Computed values

An O atom (neighbours Ga at 1.83 Å (which has 4 O), Zn at 2.00 Å (4 O), In at 2.08 Å (5 O)) in reduced-density amorphous InGaZnO₄ (ρ = 4.75 g cm⁻³) (defect-free, quenched sample 1) was studied in HSE06 ΔSCF on r²SCAN geometries (remark: not checked against measurements; a learned potential made the glass), where its O 1s chemical shift in binding energy, referenced to the average of all O sites in the defect-free film equals -0.37 eV.